DFT results

Calculations on an ultrathin sheet of gray arsenic (R-3m, No. 166) (number of layers: 1) with DFT (LDA) yield a cleavage energy of 0.50 J/m².
With DFT-PBEsol, we obtain for NbTaLi2O6 (R3, No. 146) a VRH shear modulus G of 78.72 GPa, a Young's modulus (Voigt–Reuss–Hill average) of 195.5 GPa, a mixing energy relative to LiTaO3 and LiNbO3 in the R3c structure of 1.352 meV atom⁻¹, a polycrystalline Poisson's ratio ν (Hill average) of 0.241, a polycrystalline longitudinal elastic wave velocity vl of 6.184 km s⁻¹ and a vt (polycrystal) of 3.610 km s⁻¹.
Calculations on Ti substituting for Hf in HfZrSe2Te2 (P-3m1) (1 in 4) with r2SCAN+rVV10 (remark: doubtful) yield an electronic DOS in a window of about ±0.4 eV centered on the Fermi energy of 0.240 states/eV per atom.
Calculations on a neutral P-on-In antisite in CuAu-ordered InGaP2 (P-4m2) (32-atom cell, from the pure elements) with SevenNet-0 (machine-learned potential) yield a ΔEf of 0.86 eV.
Calculations on a (11-20)-oriented anti-CdI2-type tantalum hemicarbide surface (thickness t = 6.2 Å) with DFT-PBE yield an electronic DOS in a window of about ±0.2 eV centered on the Fermi energy of 0.942 states/eV per atom.
Calculations on a (111)-oriented FeSr2H6 surface (Fm-3m, No. 225) (thickness t = 4.3 Å) with DFT-HSE06 (remark: doubtful) yield an electron affinity χ of 1.02 eV.
Calculations on a (110)-oriented V3Ta2CN4 surface (I4/mmm, No. 139) (thickness t = 8.4 Å) with DFT-r2SCAN yield an electronic DOS in a window of about ±0.2 eV centered on the Fermi energy of 0.558 states/eV per atom.
Calculations on Zn3CdS4 (Amm2, No. 38) with SevenNet-l3i5 (machine-learned potential) yield an average volume per atom of 22.7 Å³ per atom.